Compound; Symmetry; Case; Method; Remark; Result
L10 GaMn(101) slab; -; t_film = 8.7 Å; PBE; -; magnetization M 1.39 μB per atom
orthorhombic ordered Si0.5Sn0.5(100) slab; Pmm2; 10.5-Å-thick slab passivated with hydrogen; PET-OMat-S (machine-learned potential); -; surface energy γ relative to the bulk crystal and gas-phase H2 0.134 J/m^2
orthorhombic PdCo2(100) slab; Immm; t_film = 6.5 Å; vdW-DF; doubtful: it includes the strain energy of another functional's geometry; surface formation energy 1.90 J/m^2
rhombohedral AlGa2InO6; R3; neutral In-on-Al antisite defect, relative to the pure elements, supercell of 40 atoms; r²SCAN; -; E_form 4.33 eV
hexagonal Ga2CuSiN4; P-6m2; neutral Si vacancy defect, 32 atoms/cell; TPSS; doubtful; N(E) within ~0.4 eV of EF 0.374 states/eV per atom
scheelite-type WSrO4; -; neutral W vacancy defect, relative to the pure elements, supercell of 24 atoms; LAK; doubtful: it includes the strain energy of another functional's geometry; E_form 17.64 eV
trigonal Al2Ga4P3As3; P3m1; Si on the P site (site 3 of 3), on 1 of 9 sublattice sites; LDA; -; "computed largest energy gap near the Fermi level 0.807 eV; computed E_LUMO − E_HOMO 0.000 eV"
tetragonal Ni4HfAs2(001) slab; P42/mnm; t_film = 7.5 Å; r2SCAN+rVV10; -; vacuum work function 4.70 eV
L10 VIr(110) slab; P4/mmm; t_film = 5.8 Å; r²SCAN; -; N(E) within ~0.2 eV of EF 1.174 states/eV per atom
wolframite TaInO4; P2/c; -; PBEsol; -; formation energy per atom -2.44 eV per atom
InGa4AlN6; Cm; (010) surface, 4.9 Å film; CHGNet 0.3.0+D3(BJ) (machine-learned potential); -; surface formation energy 1.38 J/m^2
β-Ge3N4; P63/m; neutral N vacancy (site 2 of 2), 28-atom cell, N-rich; PBE; -; E_form 2.30 eV